Calculated properties

Formula & Space group & Case & Method & Remark & Result & measured \\
\hline
tetragonal MgCuZn$_{2}$Se$_{4}$(100) surface & I-42m & film thickness 14.0 Å & SOGGA & - & calculated electronic band gap 0.00 eV & - \\
cubic TiVMoCo & F-43m & - & TM & doubtful: it includes the strain energy of another functional's geometry & heat of formation -0.19 eV atom⁻¹ & - \\
trigonal ZrVI$_{6}$ & P-31m & - & B1WC & not the ground state & calculated maximum bandgap in the neighbourhood of the Fermi energy 1.383 eV; calculated E$_{gap}$ (HOMO-LUMO) 1.383 eV; maximum local spin moment 2.532 Bohr magnetons & - \\
SrAl & - & (11-20) film, about 9 Å thick, with Ga for the outermost Al & PBEsol & - & near-Fermi-level density of states (DOS, window half-width ≈ 0.2 eV) 1.010 states/eV per atom & - \\
Mg$_{3}$RhCu$_{2}$In$_{3}$ & - & (10-10)-cut slab, roughly 13 angstroms thick, using the ordered phase's crystallographic axes, outermost indium atoms replaced by gallium & r2SCAN & doubtful & near-Fermi-level density of states (DOS, window half-width ≈ 0.2 eV) 0.354 states/eV per atom & - \\
monoclinic Y$_{2}$ScH$_{3}$I$_{6}$ & Cm & - & r2SCAN+D3(BJ) & - & average nearest-neighbor distance around Sc (CN = 3) 2.166 Å; average nearest-neighbor distance around Y (CN = 3) 2.316 Å & - \\
triclinic KOsOCl$_{4}$ & P-1 & - & LDA & - & near-Fermi-level density of states (DOS, window half-width ≈ 0.4 eV) 0.684 states/eV per atom; maximum local spin moment 0.000 Bohr magnetons & - \\
Si3GeSn2 & P3m1 & Al substituting for Si (site 5 of 6), 1 in 18 & LDA & - & near-Fermi-level density of states (DOS, window half-width ≈ 0.4 eV) 0.150 states/eV per atom & - \\
SrZnAsF & - & (100)-cut slab, ≈8 Å thick, As → Sb substitution at the outermost As sites & HSEsol & - & calculated electronic band gap 1.09 eV & - \\
tetragonal Ca$_{2}$Ir$_{2}$GaSi & P4mm & Mg at the Ca position ($\mathrm{Mg_{Ca}}$) (8-fold site), substitution level 1/8 & r2SCAN & - & near-Fermi-level density of states (DOS, window half-width ≈ 0.4 eV) 0.339 states/eV per atom & - \\
VSn3SSe7 & Pm & sheet, 2 layers & HISS & - & magnetic moment 0.08 μB per atom & - \\
tetragonal TlHF$_{2}$(100) surface & I4/mcm & film thickness 8.8 Å & r2SCAN & - & γ$_{surf}$ 0.18 J m⁻² & - \\
monoclinic Y$_{8}$C$_{4}$Bi & C2/m & neutral vacancy on the C sublattice ($\mathrm{V_{C}}$) (site 2 of 2), calculated in a cell of 26 atoms & OFR2 & - & near-Fermi-level density of states (DOS, window half-width ≈ 0.4 eV) 0.838 states/eV per atom & - \\
Sr2Pd3 & Cmce & (110) surface, 9.7 Å film & r2SCAN & - & γ$_{surf}$ 1.02 J m⁻² & - \\
orthorhombic Sr$_{2}$Fe$_{3}$O$_{3}$S$_{2}$ & Pbam & neutral vacancy on the O sublattice ($\mathrm{V_{O}}$) (6-fold site), calculated in a cell of 40 atoms & PBEsol & - & near-Fermi-level density of states (DOS, window half-width ≈ 0.4 eV) 0.549 states/eV per atom; near-E$_{F}$ spin polarization -48.82 %; net spin magnetization integrated over the cell 41.6 Bohr magnetons; maximum local spin moment 3.086 Bohr magnetons & - \\
orthorhombic BaCaSn$_{2}$O$_{6}$ & Pmn2$_{1}$ & neutral vacancy on the O sublattice ($\mathrm{V_{O}}$) (site 2 of 4), calculated in a cell of 40 atoms & HISS & doubtful & calculated maximum bandgap in the neighbourhood of the Fermi energy 2.257 eV & - \\
2H-tungsten(IV) telluride & - & - & DD-r2SCANH+SOC & - & calculated electronic band gap 0.99 eV & WTe2 (1T', 6-layer polytype): band gap = 0.06 eV (quantum spin Hall monolayer on bilayer graphene/6H-SiC, ARPES) \\
CaScS2 & R-3m & Cd substituting for Ca, 1 in 7 & SevenNet-0 (machine-learned potential) & - & energy of substitution 2.85 eV & - \\
monoclinic Ba$_{4}$PbSeI$_{2}$ & P2/m & S at the I position ($\mathrm{S_{I}}$) (site 1 of 2), substitution level 1/8 & r2SCAN & - & lattice parameter a 8.614 Å; b 4.900 Å; c-axis length 8.744 Å; avg. dopant–NN distance (6 neighbors) 3.400 Å; volumetric strain based on volume per atom -1.955 % & - \\
orthorhombic Ta$_{2}$TiW$_{3}$Mo$_{10}$ & Pmmm & - & HSE06 & doubtful: it includes the strain energy of another functional's geometry & heat of formation -0.11 eV atom⁻¹ & - \\
Al₂PrSi₂ (10-11) surface & P-3m1, no. 164 & d_slab = 6.4 Å & PBEsol & - & mean NN distance 2.539 Å; film thickness (nucleus to nucleus) 4.041 Å; smallest interatomic separation 2.414 Å & - \\
tetragonal Au$_{5}$Zn$_{4}$Al & P4/mmm & - & PET-MAD-S 1.6 (machine-learned potential) & doubtful: it relaxed to a cell whose proportions differ from the given one's by over 8% & volume 15.7 A^3/atom & - \\
HgZn3Se4 & P3m1 & - & r2SCANh & - & calculated maximum bandgap in the neighbourhood of the Fermi energy 1.271 eV; calculated E$_{gap}$ (HOMO-LUMO) 1.271 eV & - \\
Mg3Cd3SSe5 & Cm & Al substituting for Cd (site 2 of 3), 1 in 9 & mBJ & - & calculated maximum bandgap in the neighbourhood of the Fermi energy 2.803 eV; calculated E$_{gap}$ (HOMO-LUMO) 0.000 eV & - \\
BiRhBr$_{6}$ & - & neutral vacancy on the Bi sublattice ($\mathrm{V_{Bi}}$) in a sheet, calculated in a cell of 32 atoms & vdW-DF2 & - & electron affinity (EA) 6.72 eV & - \\
orthorhombic TlSbO$_{4}$ & Cmmm & - & PBEsol & - & calculated electronic band gap 0.00 eV & - \\
triclinic Mg$_{2}$Pb$_{5}$Se$_{7}$ & P-1 & neutral vacancy on the Se sublattice ($\mathrm{V_{Se}}$) (site 4 of 4), 28-atom cell, μ$_{i}$ = μ$_{i}$(pure element) & r2SCAN+rVV10 & - & E$_{form}$ 2.90 eV & - \\
trigonal HfZr$_{2}$SnS$_{8}$ & P3m1 & Br at the S position ($\mathrm{Br_{S}}$) (site 1 of 8), substitution level 1/24 & rVV10 & doubtful: the moment doesn't fit the electron count, so bands are partly filled on this k-mesh & net spin magnetization integrated over the cell 0.608 Bohr magnetons; maximum local spin moment 0.059 Bohr magnetons & - \\
tetragonal Nb$_{5}$CrMn$_{4}$(101) surface & P4/mmm & film thickness 11.9 Å & r2SCAN & - & near-Fermi-level density of states (DOS, window half-width ≈ 0.2 eV) 0.579 states/eV per atom; near-E$_{F}$ spin polarization -4.85 %; maximum local spin moment 4.100 Bohr magnetons & - \\
trigonal sodium monoxide (Na$_{2}$O) & P-3m1 & - & PBEsol & - & lattice parameter a 3.648 Å; calculated density 1.833 g/cm³; mean NN distance 2.289 Å; average nearest-neighbor distance around Na (CN = 3) 2.289 Å & Na2O (Fm-3m): density = 2.36 g/cm³ \\
Ru2Co2NiAl5 & - & (11-20) film, about 8 Å thick (on the ordered crystal's own axes), with Cu for the outermost Al & HISS & - & near-Fermi-level density of states (DOS, window half-width ≈ 0.2 eV) 0.231 states/eV per atom; near-E$_{F}$ spin polarization 16.33 %; maximum local spin moment 1.926 Bohr magnetons & - \\
Mn3GaN & R-3m & C substituting for N, 1 in 7 & BEEF-vdW & - & near-Fermi-level density of states (DOS, window half-width ≈ 0.4 eV) 0.759 states/eV per atom; near-E$_{F}$ spin polarization -20.68 %; net spin magnetization integrated over the cell 21.64 Bohr magnetons; maximum local spin moment 1.114 Bohr magnetons & - \\